DFT results

Cd0.1875Zn0.8125O/Cd0.25Zn0.75O on Cd0.1875Zn0.8125O(10−10) was studied in HSE06+SOC, where its conduction band discontinuity ΔEc (positive if higher in Cd0.25Zn0.75O) equals -0.0995 eV, its calculated bandgap of Cd0.1875Zn0.8125O equals 1.95 eV and its calculated bandgap of Cd0.25Zn0.75O equals 1.92 eV.
the In0.1875Al0.8125As0.0625P0.9375/In0.5625Al0.375Ga0.0625P heterojunction, pseudomorphic on AlAs(001) was studied in HSE06+SOC, where its conduction band discontinuity ΔEc (positive if higher in In0.5625Al0.375Ga0.0625P) equals 0.383 eV, its valence band discontinuity ΔEv (positive if higher in In0.1875Al0.8125As0.0625P0.9375) equals -0.117 eV, its calculated bandgap of In0.1875Al0.8125As0.0625P0.9375 equals 1.96 eV and its calculated bandgap of In0.5625Al0.375Ga0.0625P equals 2.22 eV.
the GaAs1−xSbx (x = 0.625)/Al0.5Ga0.5As0.4375Sb0.5625 heterojunction, pseudomorphic on InP(001) was studied in HSE06+SOC, where its conduction band discontinuity ΔEc (positive if higher in Al0.5Ga0.5As0.4375Sb0.5625) equals 0.446 eV, its valence band discontinuity ΔEv (positive if higher in GaAs0.375Sb0.625) equals 0.294 eV, its calculated bandgap of GaAs0.375Sb0.625 equals 0.648 eV and its calculated bandgap of Al0.5Ga0.5As0.4375Sb0.5625 equals 1.39 eV.
the In0.875Al0.125As0.4375Sb0.5625/AlxGa1−xSb (x = 0.75) heterojunction, pseudomorphic on GaSb(001) was studied in HSE06+SOC, where its conduction band discontinuity ΔEc (positive if higher in Al0.75Ga0.25Sb) equals 0.928 eV, its valence band discontinuity ΔEv (positive if higher in In0.875Al0.125As0.4375Sb0.5625) equals 0.166 eV, its calculated bandgap of In0.875Al0.125As0.4375Sb0.5625 equals 0.256 eV and its calculated bandgap of Al0.75Ga0.25Sb equals 1.35 eV.